First-principles data

Compound & Space group & Case & Functional & Result \\
\hline
La$_6$GeTe$_3$S$_2$(010) slab & C2/m & film thickness 6.4 Å & r²SCAN & surface energy per unit area 0.81 J m⁻² \\
Ca2NiN2 & I4/mmm & In substituting for Ni, 1 in 6 & LDA & calculated HOMO-LUMO energy gap ΔE$_{HL}$ 0.000 eV \\